DFT results

AgBiF₄(101) surface (P4/mmm, tetragonal), 9.8 Å thick film; HSE06; surface energy 0.24 J/m2
Ni₃Si₄(001) surface (C2/m, monoclinic), 4.5 Å thick film; HSE06 (remark: doubtful: it includes the strain energy of another functional's geometry); surface energy 1.64 J/m2
InGa3N3As (Cm), (010) surface, 3.5 Å film; r2SCAN; surface energy 0.35 J/m2
Mg3Zr4 (P63/m), (0001) surface, 12.4 Å film; PET-OMAD-S (machine-learned potential); surface energy 1.29 J/m2
Ti₆PtGe₂(10-10) surface (P-62m, hexagonal), 18.6 Å thick film; LDA (remark: doubtful: it includes the strain energy of another functional's geometry); surface energy 2.50 J/m2
ThAsS (P4/nmm), (101) surface, 3.6 Å film; HSE06 (remark: doubtful: it includes the strain energy of another functional's geometry); surface energy 0.91 J/m2
CoVO₄(001) surface (C2/m, monoclinic), 11.8 Å thick film; r2SCAN+rVV10 (remark: doubtful: it includes the strain energy of another functional's geometry); surface energy 1.21 J/m2
PuNiC2 (Amm2), (010) surface, 6.8 Å film; rVV10 (remark: doubtful: it includes the strain energy of another functional's geometry); surface energy 2.13 J/m2
K2PdF3Br (Amm2), (010) surface, 9.9 Å film; r2SCAN; surface energy 0.36 J/m2
CaNiAl(010) surface (Pbcm, orthorhombic), 7.5 Å thick film; LDA (remark: doubtful: it includes the strain energy of another functional's geometry); surface energy 1.58 J/m2
ScHfRuCo (P4mm), (110) surface, 6.7 Å film; MACE-MPA-0 (machine-learned potential); surface energy 1.90 J/m2
TaW₄Mo₅(110) surface (P4/mmm, tetragonal), 8.9 Å thick film; EAM (force field); surface energy 2.33 J/m2
Pd₅Al₂(001) surface (C2/c, monoclinic), 7.1 Å thick film; HSE06 (remark: doubtful: it includes the strain energy of another functional's geometry); surface energy 1.58 J/m2
YCu₄As₂(100) surface (P4₂/mnm, tetragonal), 11.0 Å thick film; N12 (remark: doubtful: it includes the strain energy of another functional's geometry); surface energy 1.18 J/m2
CuIn₃(110) surface (P2₁/m, monoclinic), 7.1 Å thick film; PET-OMAD-S (machine-learned potential) (remark: doubtful); surface energy 0.63 J/m2
Cu₂ZnO₃(100) surface (Pmmn, orthorhombic), 5.9 Å thick film; r2SCAN+rVV10; surface energy 1.31 J/m2
CSi7 (C2/m), (100) surface, 7.5 Å film; PET-OMat-S (machine-learned potential); surface energy -0.11 J/m2
CaPtGe(10-10) surface (P-62m, hexagonal), 18.2 Å thick film; PBEsol; surface energy 1.09 J/m2
V₂Ru₂Ga(110) surface (Cmcm, orthorhombic), 8.9 Å thick film; r2SCAN; surface energy 2.86 J/m2
FeGa₂Al₆(10-10) surface (P-62m, hexagonal), 12.1 Å thick film; MS-B86bl (remark: doubtful: it includes the strain energy of another functional's geometry); surface energy 0.91 J/m2
Nb₆Mo₅Ru(001) surface (Immm, orthorhombic), 20.3 Å thick film; rev-vdW-DF2 (remark: doubtful: it includes the strain energy of another functional's geometry); surface energy 3.03 J/m2
HfCoAl(10-10) surface (P-62m, hexagonal), 11.8 Å thick film; r2SCAN; surface energy 2.41 J/m2
FrNaH₂(100) surface (P4/nmm, tetragonal), 9.0 Å thick film; r2SCAN; surface energy 0.23 J/m2
In₂Al₂BAs₅(11-20) surface (R3m, rhombohedral), 4.0 Å thick film; HSE06 (remark: doubtful: it includes the strain energy of another functional's geometry); surface energy 0.35 J/m2